Calculated properties

Sc2SbO [Pmmn]; r²SCAN; ⟨V_Bader⟩(Sc): 11.0 Å3; ⟨V_Bader⟩(Sb): 38.0 Å3; ⟨V_Bader⟩(O): 12.1 Å3